dielectric-dependent range-separated hybrid r2SCAN gives a single Li atom adsorbed on a suspended h-BN monolayer (remark: a further charge may be stable) a most stable charge state for EF at midgap of 1 e, a largest stable q (signed) of 1 e and a lowest thermodynamically stable charge state of 0.00 e.
r2SCAN+rVV10//rev-vdW-DF2 gives adsorbed CH3C(CH2)OH on Ru(0001) (remark: the same calculation in rev-vdW-DF2 missed its lab check on binding energies) a harmonic Gibbs free energy of adsorption at 10 Pa and 200 °C of -0.54 eV, a harmonic Gibbs free energy of adsorption at 10 Pa and 300 °C of -0.26 eV and a harmonic Gibbs free energy of adsorption at 10 Pa and 400 °C of 0.02 eV.
LAK on r2SCAN geometries predicts that 4H-SiC (P63mc) with Ga on 6.25% of the Si sites (3.0×10²¹ cm⁻³) (periodic array of neutral dopants, site beside 4 C (hexagonal), at the undoped r2SCAN lattice, site symmetry 3m, no spin-orbit coupling) (remark: not checked against measurements; another form is close in energy, and other methods may prefer it; its carriers are neither clearly free nor bound) has a band velocity relative to the undoped band's (corrected for the array's band folding, valence band, at the level that one hole per dopant would reach) of 0.87, a spectral weight retained by the unfolded valence band at the level one hole per dopant would reach of 56 %, a share of the band on Ga (valence band, at the level that one hole per dopant would reach) of 14 % and a share of the band on the replaced atom before doping (valence band, at the level that one hole per dopant would reach) of 1.8 %.
transition-state theory with Eckart tunneling on PW6B95-D3(BJ)//ωB97X-D3(BJ) predicts that the gas-phase reaction Ru(C2H5)Cp(CO)2 + Si(OH)(NH2)3 → Ru(OSi(NH2)3)Cp(CO)2 + C2H6 (second reactant: a molecular model of a silanol on nitride; surface modeled: silicon nitride) (remark: not checked against measurements) has a log10 of the high-pressure-limit rate constant (cm³ molecule⁻¹ s⁻¹) at 100 °C of -43.6, a log10 of the high-pressure-limit rate constant (cm³ molecule⁻¹ s⁻¹) at 200 °C of -37.9, a log10 of the high-pressure-limit rate constant (cm³ molecule⁻¹ s⁻¹) at 300 °C of -34.1 and a log10 of the high-pressure-limit rate constant (cm³ molecule⁻¹ s⁻¹) at 400 °C of -31.5.